Calculated properties

| formula | symmetry | case | theory | remark | result |
|---|---|---|---|---|---|
| Co6TiMgC2 | P4/mmm, #123 | - | PBEsol | - | length of lattice vector a 3.721 Å; unit-cell edge length c 7.478 Å; ρ_calc 7.215 g/cm3; mean nearest-neighbour (NN) spacing 2.007 Å |
| HgCd2Te3 | I-4m2, #119 | - | PBEsol | - | minimum optical phonon frequency ω_min at the Γ point (imaginary modes negative) 25.77 cm⁻¹ |
| ZnMgO2 | Pmn2_1, #31 | -0.5% biaxial strain in the (001) plane | PBEsol | - | length of lattice vector a 3.252 Å; cell length b 5.445 Å; unit-cell edge length c 5.577 Å; ρ_calc 4.092 g/cm3; mean nearest-neighbour (NN) spacing 1.945 Å; shortest center-to-vertex distance in the O coordination polyhedron 1.944 Å |
| HfO2 | P42/nmc | at 12 GPa | PBEsol | - | relative volume variation -5.033 % |
| Zn6SeSTe4 | P3, #143 | - | SevenNet-l3i5 (machine-learned potential) | - | incompressibility 48 GPa |
| AlIn2As3 | I-4m2, #119 | - | PBE | - | volume 27.4 Å³/atom |
| VMoS3Se | P3m1, #156 | -2.4% biaxial strain in the (0001) plane | WC | - | magnetization M 0.03 Bohr magnetons per atom |
| tetragonal zirconium oxysulfide | - | -3.6% biaxial strain in the (110) plane, other dimensions held | r2SCAN | - | calculated energy band gap 0.92 eV |
| In2Sc4N3Sb3 | P3m1 | - | r2SCAN+SOC | - | electronic DOS in a window of about ±0.4 eV centered on the Fermi energy 0.404 states/eV per atom |
| Sc2Se2Te | - | nanosheet, -1.5% biaxial strain in its plane | BLYP | doubtful | ionization potential 5.17 eV |
| Ba3ZrSn2O9 | Cmmm | -1.5% biaxial strain in the (001) plane | rigid-ion Morse (force field) | - | volume 14.0 Å³/atom |
| ditantalum nitride | P6_3/mmc, #194 | - | PBE | - | volume 13.6 Å³/atom |
| Nb2TiHf3N6 | P-3m1, #164 | -0.75% biaxial strain in the (0001) plane | r2SCAN | - | length of lattice vector a 3.120 Å; unit-cell edge length c 15.48 Å; ρ_calc 10.86 g/cm3; mean nearest-neighbour (NN) spacing 2.201 Å; shortest center-to-vertex distance in the N coordination polyhedron 2.185 Å; longest N bond length in the first coordination shell 2.259 Å |
| Zn5S2Se2Te | R3m | +0.8% biaxial strain in the (10-10) plane | revPBE | - | calculated energy band gap 0.42 eV |
| Zr2CuSe4 | Fd-3m | +1% biaxial strain in the (110) plane | PBEsol | - | volume 22.6 Å³/atom |
| Ru2CaSrO6 | I-42m, #121 | - | PBE | - | magnetization M 0.38 Bohr magnetons per atom |